Calculated properties

r2SCAN+rVV10 gives P-3m1 NiTe2(0001) on Cmcm BaPdS2(010) (remark: this method failed a lab check: work of separation) a work of separation of 0.443 J/m².

r2SCAN+rVV10 gives TiO2 (101) [P42/mnm] covered by monoclinic TaTe2 (20-1) (remark: this method failed a lab check: work of separation) a work of separation of 0.312 J/m².

r2SCAN+rVV10 with HSE06 band edges gives cubic PbTiO3 (100) on top of trigonal La2O3 (0001) a valence offset (film less substrate) of 0.557 eV and a conduction offset (film less substrate) of -2.01 eV.

r2SCAN+rVV10 with HSE06 band edges predicts that Fm-3m Pt(111) on P63/mmc MoSe2(0001) (remark: this method failed a lab check: a barrier's change between two metals on one substrate) has an electron barrier of 0.774 eV and a hole barrier of 0.628 eV.

r2SCAN+rVV10 with HSE06 band edges gives cubic ZrOS (110) on top of cubic BAs (110) a valence offset (film less substrate) of -2.44 eV and a conduction offset (film less substrate) of -0.710 eV.

r2SCAN meta-GGA predicts that LiGeSe2 [P-1, No. 2] has a mean surface energy of the equilibrium shape of 0.22 J/m², a share of the equilibrium shape on its main form of face of 40 %, a flatness of the equilibrium shape of 1.45, an elongation of the equilibrium shape of 1.76, a sphericity of the equilibrium shape of 0.79 and a formation energy of a 5 nm particle of -0.691 eV per atom.

r2SCAN+rVV10 with HSE06 band edges predicts that a Mg(OH)2/InSe van der Waals heterostructure (remark: this method failed a lab check: barrier for holes) has a hole barrier from the lower sheet into the upper of -0.794 eV.

r2SCAN+rVV10 predicts that orthorhombic AlGaN2 (100) [wurtzite (11-20)] covered by hexagonal MoS2 (0001) has a work of separation of 0.381 J/m², a shortest distance across of 2.99 Å and an interface dipole of -0.177 eV.

r2SCAN+rVV10 predicts that rhombohedral KLaTe2 (10-14) covered by cubic Ca (111) has a shortest distance across of 3.20 Å and an interface dipole of 0.0412 eV.

r2SCAN meta-GGA gives Fe3Co2Al3 [R3m, No. 160] a density of 6.58 g/cm³, an energy above competing phases of 112 meV/atom, a cohesive energy of 4.53 eV/atom and a states at Fermi level of 0.31 per eV per atom.

r2SCAN meta-GGA gives FeB-type TiSi a density of 4.28 g/cm³, an energy above competing phases of -45 meV/atom, a cohesive energy of 5.47 eV/atom and a states at Fermi level of 0.24 per eV per atom. In the lab, TiSi (Pnma) shows a density of 4.34 g/cm³ (FeB type).

r2SCAN meta-GGA predicts that Ga on Si(001) has an interface energy of 0.928 J/m².